[DFT (r2SCAN)] AgNi2O4 [P2/m]: density = 5.83 g/cm³, energy above competing phases = -6 meV/atom, cohesive energy = 4.21 eV/atom, states at Fermi level = 0.07 per eV per atom
[r²SCAN+rVV10] K4YBi3S8 [R-3m]: density = 4.47 g/cm³, energy above competing phases = 20 meV/atom, cohesive energy = 3.76 eV/atom
[r²SCAN+rVV10] Ti4WO11 [P21/m]: formation energy = -3.08 eV/atom
[hybrid DFT (HSE06)] Cd4(OH)S3Cl [P2_1/m]: theoretical least direct gap = 2.42 eV, theoretical band gap with spin-orbit coupling = 2.41 eV
[DFT (r2SCAN)] ZrMnAl [Cmcm]: formation energy = -0.45 eV/atom
[r²SCAN+rVV10] (01-12) Ba6AgS5 surface [P-3m1]: surface energy = 0.62 J/m2
[DFT (r2SCAN)] HfNi2Pt [Cmcm]: net magnetic moment = 0.00 μB/atom
[DFT (r2SCAN)] YScSiS [Cmcm]: net magnetic moment = 0.00 μB/atom
[hybrid DFT (HSE06)] Cs2NaGdH6 [Fm-3m]: theoretical least direct gap = 3.69 eV
[DFT (r2SCAN)] Ba2LaBiO6 [P21/c]: net magnetic moment = 0.00 μB/atom
[DFT (r2SCAN)] (0001) Ni3Ru2Al6 surface [P-3m1], non-spin-polarized: work function = 4.50 eV
[DFT (r2SCAN)] (213) Pt2MnAl surface [I4/mmm]: work function = 4.51 eV
[DFT (r2SCAN)] CuV4O10 [C2/m]: volume = 12.0 Å³/atom
[DFT (r2SCAN)] ThZr2CTe [Cmcm]: theoretical band gap = 0.00 eV
[DFT (r2SCAN)] RbCdAs [P6_3/mmc]: bulk modulus = 29 GPa
[DFT (PBEsol)] Zr15WO9N16 [R3]: bulk modulus = 203 GPa
[DFT (r2SCAN)] HfTeCl3 [P2/c]: volume = 31.3 Å³/atom
[DFT (r2SCAN)] BiW2Se4Br3 [P312]: net magnetic moment = 0.00 μB/atom
[DFT (r2SCAN)] (101) Zn2PtO4 surface [Imma]: surface energy = 1.19 J/m2
[r²SCAN+rVV10] In7AlAs8 [P3m1]: net magnetic moment = 0.00 μB/atom
[DFT (r2SCAN)] Ta2AlC MAX phase [P6_3/mmc]: formation energy = -0.59 eV/atom
[r²SCAN+rVV10] LiTiIO6 [R-3]: density = 4.36 g/cm³, energy above competing phases = 95 meV/atom, cohesive energy = 4.41 eV/atom
[DFT (r2SCAN)] In2Ti2Mo2N3 [R-3m]: density = 7.77 g/cm³, energy above competing phases = 115 meV/atom, cohesive energy = 5.31 eV/atom, states at Fermi level = 0.37 per eV per atom
[r²SCAN+rVV10] La3NTe3 [Pnma]: formation energy = -1.88 eV/atom
[DFT (r2SCAN)] (310) TiGe2O6 surface [Pnnm]: surface energy = 0.98 J/m2
[DFT (r2SCAN)] PrFeGe2 [P-1]: bulk modulus = 86 GPa
[r²SCAN+rVV10] Cu3BS3 [Pnma]: shear modulus = 29 GPa, Young's modulus = 79 GPa
[r²SCAN+rVV10] AgHgCd2InTeS4 [C2221], neutral Ag vacancy, Ag-rich: formation energy = 1.03 eV
[DFT (r2SCAN)] Zr2SnO5 [P2_1]: volume = 13.3 Å³/atom
[r²SCAN+rVV10] ZnGeS2 [P-3m1]: bulk modulus = 36 GPa
[r²SCAN+rVV10] Zr2O3Te [P4/nmm]: bulk modulus = 83 GPa
[DFT (r2SCAN)] SrCdB8O14 [Pmn2_1]: density = 4.30 g/cm³, energy above competing phases = 20 meV/atom, cohesive energy = 6.44 eV/atom